compound  space group  case  functional  remark  result
a-InGaZnO4 (cooling rate 3 K/ps)  -  O atom (bonded to 1 In and 2 Ga at 1.84 to 2.20 Å), quenched structure 2, no defects  HSE06 on r²SCAN geometries  such values missed their lab check; a learned potential made the glass  NQCC C_Q for ¹⁷O 4.92 MHz
HfO2:(Y,Nb) in the polar Pca2₁ phase, on 6.25% and 6.25% of cation sites respectively  -  biaxially strained (+2%) (001) film, one Hf28Y2Nb2O64 special quasi-random supercell, monodomain state, direction 1 the long axis and direction 3 the polar axis, with P measured from fluorite  LDA  not checked against measurements  stiffness coefficient C11 309 GPa; stiffness coefficient C22 381 GPa; stiffness coefficient C33 354 GPa; stiffness coefficient C23 117 GPa; stiffness coefficient C13 93 GPa; stiffness coefficient C12 103 GPa
ZnEt2 adsorbed on fluorinated bixbyite Y2O3(111), with 3.1 bridging F per nm²  -  molecular adsorption, coverage 0.52 nm⁻²  HSE06-D3//r²SCAN+rVV10  not checked against measurements  adsorption energy, defined as E(adsorbate/surface) − E(surface) − E(free adsorbate) -1.49 eV
reaction CH3C(O)OOH + SiH3F → CH3COOH + SiH2F(OH) in aqueous solution  -  1 mol dm⁻³ in pure water, undissociated forms, no explicit solvent  ωB97M-V/SMD//B3LYP-D4  checked against only a few measurements  reaction free energy at 25 °C -446.5 kJ/mol; ΔE_elec of reaction -455.3 kJ/mol
Br adatom on Si-terminated TiSi(210) (lattice parameters b < c < a)  -  -  RPBE//rev-vdW-DF2  the same calculation in rev-vdW-DF2 missed its lab check  energy of adsorption (negative = exothermic) -2.78 eV; E_form using HBr gas and H2 gas as references -1.18 eV
3-layer MoS2 nanosheet with AbA BaB AbA interlayer registry  -  stacking notation starts at the bottom, capitals mark anions  rev-vdW-DF2  not checked against measurements  V_2 − V_1 (mean electrostatic potential at each layer's atoms, layers numbered from the bottom) 8.5 mV; V_3 − V_2 (mean electrostatic potential at each layer's atoms, layers numbered from the bottom) -8.5 mV
adsorbed CH3C(CH3)C(CH3)CH3 on Ru(0001)  -  -  detailed balance with unit sticking on optB88-vdW//rev-vdW-DF2  the same calculation in rev-vdW-DF2 missed its lab check on binding energies  log10 of the desorption rate constant in s⁻¹ at 200 °C 6.2; log10 of the desorption rate constant in s⁻¹ at 300 °C 8.3; log10 of the desorption rate constant in s⁻¹ at 400 °C 9.8
SiCl4 adsorption on Si(100)-2×1 with a single H on each atom of every dimer  -  molecular adsorption, coverage 0.85 nm⁻²  HSE06-D3//r²SCAN+rVV10  not checked against measurements  adsorption energy, defined as E(adsorbate/surface) − E(surface) − E(free adsorbate) -0.46 eV
180° (010) wall between ferroelectric domains of Pca21 orthorhombic HfO2  -  model with retained tetragonal pattern and half-cell polar-layer offset, -1% biaxial strain perpendicular to the polarization axis  HSE06 on r²SCAN+rVV10 geometries  not checked against measurements  theoretical bandgap energy (of a single domain, on the supercell's k-mesh) 6.13 eV; theoretical bandgap energy (with the walls, on the supercell's k-mesh) 6.05 eV; valence band maximum referenced to the monodomain VBM 0.08 eV; conduction band edge energy referenced to the single-domain conduction band edge 0.00 eV
β-Si3N4(0001) with 6.0 OH and 6.0 NH per nm²  -  reaction N-H* + Mo(C6H6)2 → N-Mo(C6H6)(C6H6·H)*, 1.50 nm² cell, gas at 10 Pa  transition-state theory on r²SCAN+rVV10  this method missed its lab check on sticking probabilities; a higher saddle may lie on the way; a lower path may exist; a structure isn't fully relaxed; from a constrained structure, not a true saddle; its electronic state is in doubt; the path runs on past a lower product; the path was followed in a higher electronic state; the product can fall back, so it assumes a further step that takes 1 s; the saddle may be that of another motion; the slab has a lower form; with estimated vibrations  log10(net TOF / s⁻¹) at 150 °C, without competing reactions -34.6; log10(net TOF / s⁻¹) at 250 °C, without competing reactions -30.6; log10(net TOF / s⁻¹) at 350 °C, without competing reactions -27.9; log10(net TOF / s⁻¹) at 450 °C, without competing reactions -25.9
Rh–ring bond cleavage in adsorbed Rh(cyclo[CCH2CH2CHCHCH2CH2CH]) on Rh(211), giving Rh* and cyclo[CCH2CH2CHCHCH2CH2CH]*  -  -  rev-vdW-DF2  DFT didn't follow the whole path; the saddle is mainly another motion than the bond's breaking  dTS(Rh-C), breaking bond 3.12 Å; magnitude of the TS imaginary frequency with the slab atoms held fixed 108 cm-1; net Bader charge on the adsorbate in the activated complex -0.23 e; ΔE_ZPE‡ for the forward reaction -0.10 eV
the gas-phase abstraction Ru(EtCp)(dmpd) + H → Ru(cyclo[C(CH2CH2)CHCHCHCH])(dmpd) + H2  -  dmpd: 2,4-dimethylpentadienyl  ωB97X-D3(BJ)  -  ΔS‡ (298 K, 1 bar, doublet path, vs. separated reactants) -97.3 J/(mol K); zero-point energy of the doublet transition state relative to the separated reactants -6.9 kJ/mol
dissociation of adsorbed SiHF into adsorbed SiF and an adsorbed H atom on Ni-terminated δ-Ni2Si(100) (axes b < a < c)  -  -  rev-vdW-DF2  this method missed its lab check  energy barrier for the surface reaction from the adsorbed initial state 0.24 eV
a-SiO2 (4.1 Si-CH3/nm²)  -  N atom (in a molecule with no bond to the surface; bonded to 2 C and Zr; one of 3 alike) of intact adsorbed ZrCp(NMe2)3, adsorbed at a surface density of 0.69 × 10¹⁴ per cm²  r²SCAN ΔSCF on r²SCAN+rVV10 geometries  its lab check passed, but had no case like this; one small patch, and a learned potential made the glass  binding energy Eb of the nitrogen 1s level with respect to the vacuum level of the surface without adsorbates (calibrated to one measured line) 402.05 eV
bond-breaking step that turns adsorbed CHCHCCH into adsorbed CHCHCC plus hydrogen adatom on Co/Si-terminated CoSi2(110)  -  -  harmonic transition-state theory on r²SCAN+rVV10//rev-vdW-DF2  the same calculation in rev-vdW-DF2 missed its lab check on barriers  log₁₀ of the forward rate constant kf (s⁻¹) at 200 °C -4.1; log₁₀ of the forward rate constant kf (s⁻¹) at 300 °C -1.0; log₁₀ of the forward rate constant kf (s⁻¹) at 400 °C 1.2; log10 of the site-normalized backward rate constant in s⁻¹ at unit coverages, 300 °C 5.9
adsorbed Ir(CH2CHCH2)2(CH2CCH2) on Ir(211)  -  -  optB88-vdW//rev-vdW-DF2  the same calculation in rev-vdW-DF2 missed its lab check  formation energy w.r.t. Ir(s) + CH4(g) + H2(g) 5.27 eV
SH on Te's site in free-standing monolayer 2H-MoTe2  -  -  r²SCAN+rVV10  such values missed their lab check  charge-state transition level (−1/−2) referenced to the VBM 1.79 eV; charge-state transition level (−1/−2) under the CBM -0.62 eV; Fermi-level position of the -1/-2 charge-state transition, with the vacuum level as zero -3.28 eV
NH on H-terminated Si0.5Ge0.5(100)-(2×1), with one H per dimer atom  -  coverage 0.82 per nm², reacted: NH2 (with H from the surface, on Si)  RPBE-D3//r²SCAN+rVV10  not checked against measurements; one random arrangement of the alloy; other products may be lower  reactive adsorption energy relative to the gas-phase molecule (negative = exothermic) -4.56 eV
Ni  Fm-3m  Fe on Ni's site  RPBE  this method missed its lab check  triply degenerate eigenvalue of the elastic dipole tensor (> 0 for dilatation of the crystal) 1.0 eV
the gas-phase dissociation Ga(OMe) → Ga + OCH3  -  -  PBE0-D3(BJ)//ωB97X-D3(BJ)  not checked against measurements  energy required to break the bond at T = 0 K 3.90 eV
H_O in a-InZnO (In:Zn = 2:1)  -  -  HISS  a learned potential made the glass; not checked against measurements; leaves out sites that trap nothing; some of its traps are shallow in r2SCAN, and may ionise in a larger cell  standard deviation over sites of the Fermi level at which charge states +1 and -1 have equal formation energy 0.37 eV; spread (1σ) of the +1/-1 defect transition level over sites, once any downhill hop has occurred in each charge state 0.33 eV
SiH3(ads) on Cl-precovered Mo(110) with an Cl areal density of 8.9 × 10^14 cm⁻²  -  slab area 1.12 × 10⁻¹⁴ cm² per cell  rev-vdW-DF2  the layer rearranges into a higher form than its reference, and a lower one may exist  net charge of the adsorbed species by Bader analysis -0.24 e; Δφ on adsorption -0.06 eV; maximum harmonic vibrational wavenumber of the adsorbate 2108 cm-1
decomposition of adsorbed Al(Me-amd)Cl to adsorbed Al(Me-amd) and adsorbed Cl on NiAl(110) terminated by both Al and Ni  -  Me-amd: N,N'-dimethylacetamidinate  harmonic transition-state theory on rev-vdW-DF2  this method missed its lab check on barriers  log₁₀ of the forward rate constant kf (s⁻¹) at 200 °C 8.3; log₁₀ of the forward rate constant kf (s⁻¹) at 300 °C 9.4; log₁₀ of the forward rate constant kf (s⁻¹) at 400 °C 10.3; log10 of the site-normalized backward rate constant in s⁻¹ at unit coverages, 300 °C 13.1
beta-gallium oxide  -  V_Ga-Al_Ga complex, charge -1, spin 1, on the Ga site with 4 O at a mean 1.84 Å and the Ga site with 4 O at a mean 1.84 Å, about C2h symmetry, nucleus: O with 4 Ga at 1.88 to 2.10 Å, 2.73 Å from the atom with the most spin, mean of 4 alike  HSE06  -  smallest-magnitude principal value of the ¹⁷O hyperfine tensor 0.11 MHz; oxygen-17 hyperfine interaction tensor eigenvalue with the middle absolute value 0.12 MHz; largest-magnitude principal value of the ¹⁷O hyperfine tensor -7.13 MHz; core-polarisation term of the isotropic ¹⁷O HFCC 1.88 MHz
β-ZrF4(-111)  -  reaction Zr* + CO(g) → Zr(CO)* at a top Zr atom (originally bonded to 6 F), 1.80 nm² cell  HSE06-D3(BJ)//r²SCAN+rVV10  not checked against measurements  ΔE of ligand uptake -0.20 eV
α-Al2O3  R-3c  W on Al's site, in its lowest form at each charge  HSE06  not checked against measurements  relaxation volume at charge +2, Fermi level at the top of the valence band 9.4 Å^3; relaxation volume in charge state +2 with the Fermi level at the conduction band minimum 25.8 Å^3
the gas-phase dissociation In(MeCp)⁻ → In + MeCp⁻  -  -  ωB97M-V//ωB97X-D3(BJ)  not checked against measurements; more diffuse functions might bind the anion more; the ion is at best metastable  D(0 K) 1.19 eV
Si–Si bond rupture in aqueous medium with HF2⁻ as the etching species (silicon represented by the cluster Si(SiH3)2(OH)–SiH3)  -  4 additional explicit water molecules, 1 M etchant, associative mechanism  ωB97M-V/C-PCM//B3LYP-D4  this method missed its lab check; no saddle was found, so a constrained structure stands in for it  free energy of the second transition state (Si–Si bond breaking) with respect to the isolated reactants at 25 °C 68.6 kJ/mol
cubic CoAl (cobalt aluminide)  Pm-3m, No. 221  isolated [110] wire in vacuum, 0.93 nm in diameter,, modeled as a periodic Al12Co12 cell of 24 atoms  PBEsol  -  density of states at the Fermi level 1.02 states/(eV atom)
amorphous TiO2 with 4.1 OH per nm²  -  full inhibitor layer of pyridine (bound by pyridine + H* → C5H6N*), 1.46 nm² cell, 1.4 molecules per nm²  optB88-vdW//r²SCAN+rVV10  r2SCAN+rVV10 missed its lab check on layers' densities and losses; one more molecule would fit; one patch of a glass that a learned potential made  total reaction energy of the layer divided by its number of molecules -1.39 eV; reaction energy for refilling the vacancy left by the most weakly bound molecule -1.17 eV
the aqueous cleavage of the Si-O bond of Si(CH=CH2)(OH)2-OSiH3 (a cluster model of a low-k film or a silane's monolayer) by HF with H3O⁺  -  3 further explicit waters, etchant at 1 mol/L, its parts already together, associative path  PBE0-D3(BJ)/SMD//B3LYP-D4  this method missed its lab check; in ωB97M-V/SMD it lies below a neighboring minimum, so is no barrier from that side  TS3 free energy vs. free reactants (Si-O bond rupture, 25 °C) 45.4 kJ/mol
a regular C-C bond with added 2 F near the interface of SiO2 on the polar faces of 4H-SiC (model 4)  -  1.1 Å into the 4H-SiC from interface 1, the Si face, (0001), of 4H-SiC against SiO2  TASK  one site in one model; one charge is only metastable; the passivant doesn't stay bonded at the defect; the defect moves or rebonds away from this site; the same calculation in HSE06 missed its lab check  Fermi level above the 4H-SiC VBM at which charge states +2 and +1 have equal formation energy -0.60 eV